DFT results

Task: estimate the PBEsol result for trigonal ordered GaP0.5Sb0.5 (P3m1) (ordering with P3m1 symmetry, 12% of pairs unlike).
Answer: mean atomic volume 24 Å³ per atom

Task: estimate the r2SCAN+rVV10 result for cubic Nb6FeRh (Pm-3).
Answer: DOS within ~0.2 eV of EF 0.646 states/eV per atom